Simulation summary

Hf3Rh [P4/mmm] was studied in r2SCAN, where its avg. Bader vol. (Hf) equals 18.4 Å3 and its avg. Bader vol. (Rh) equals 22.2 Å3.
Ca2AlSn2 [C2/m] was studied in r2SCAN, where its avg. Bader vol. (Ca) equals 15.9 Å3, its avg. Bader vol. (Al) equals 18.5 Å3 and its avg. Bader vol. (Sn) equals 43.1 Å3.
Within r²SCAN+rVV10, K3Tl3PbBr8 [R-3m] is found to have an avg. Bader vol. (K) of 21.9 Å3, an avg. Bader vol. (Tl) of 33.5 Å3, an avg. Bader vol. (Pb) of 25.4 Å3 and an avg. Bader vol. (Br) of 42.6 Å3.
SrCa2Au4 [Immm] was studied in r2SCAN, where its avg. Bader vol. (Sr) equals 19.4 Å3, its avg. Bader vol. (Ca) equals 14.4 Å3 and its avg. Bader vol. (Au) equals 32.6 Å3.
Within r2SCAN, MgAu5Zn6 [Immm] is found to have an avg. Bader vol. (Mg) of 5.8 Å3, an avg. Bader vol. (Au) of 21.4 Å3 and an avg. Bader vol. (Zn) of 12.7 Å3.
Within r2SCAN, VNiRuRh [Pmmm] is found to have an avg. Bader vol. (V) of 9.0 Å3, an avg. Bader vol. (Ni) of 11.1 Å3, an avg. Bader vol. (Ru) of 15.1 Å3 and an avg. Bader vol. (Rh) of 15.2 Å3.
Ti5NbC3 [C2/m] was studied in r2SCAN, where its avg. Bader vol. (Ti) equals 11.5 Å3, its avg. Bader vol. (Nb) equals 19.0 Å3 and its avg. Bader vol. (C) equals 14.5 Å3.
C12H10CdN6O3 [P-1] was studied in r²SCAN+rVV10, where its avg. Bader vol. (Cd) equals 15.5 Å3, its avg. Bader vol. (C) equals 9.5 Å3, its avg. Bader vol. (O) equals 17.6 Å3, its avg. Bader vol. (N) equals 13.7 Å3 and its avg. Bader vol. (H) equals 5.1 Å3.
Within r2SCAN, Mg2Pd5ZnB2 [P4/mbm] is found to have an avg. Bader vol. (Mg) of 5.6 Å3, an avg. Bader vol. (Pd) of 18.8 Å3, an avg. Bader vol. (Zn) of 12.3 Å3 and an avg. Bader vol. (B) of 8.3 Å3.
V2CoPt6 [Fmmm] was studied in r2SCAN, where its avg. Bader vol. (V) equals 8.8 Å3, its avg. Bader vol. (Co) equals 10.1 Å3 and its avg. Bader vol. (Pt) equals 17.0 Å3.
Within r²SCAN+U, CrCm2SbO7 [Imma] is found to have an avg. Bader vol. (Cr) of 8.2 Å3, a Bader basin volume averaged over Cm sites of 16.6 Å3, an avg. Bader vol. (Sb) of 9.1 Å3 and an avg. Bader vol. (O) of 12.8 Å3.
Within r²SCAN+rVV10, Sn5AsSe4 [I4/m] is found to have an avg. Bader vol. (Sn) of 23.1 Å3, an avg. Bader vol. (As) of 27.5 Å3 and an avg. Bader vol. (Se) of 29.2 Å3.
Y3Pd5Ga6 [Pmmn] was studied in r2SCAN, where its avg. Bader vol. (Y) equals 15.3 Å3, its avg. Bader vol. (Pd) equals 21.4 Å3 and its avg. Bader vol. (Ga) equals 16.3 Å3.
Within r2SCAN, Ca2PtGa7 [P-4m2] is found to have an avg. Bader vol. (Ca) of 14.3 Å3, an avg. Bader vol. (Pt) of 25.6 Å3 and an avg. Bader vol. (Ga) of 19.7 Å3.
Within r2SCAN, Ca2Ni2Au [Immm] is found to have an avg. Bader vol. (Ca) of 13.9 Å3, an avg. Bader vol. (Ni) of 19.8 Å3 and an avg. Bader vol. (Au) of 28.7 Å3.
Ba6Pd2AgAu [R3] was studied in r2SCAN, where its avg. Bader vol. (Ba) equals 39.2 Å3, its avg. Bader vol. (Pd) equals 46.1 Å3, its avg. Bader vol. (Ag) equals 50.8 Å3 and its avg. Bader vol. (Au) equals 49.7 Å3.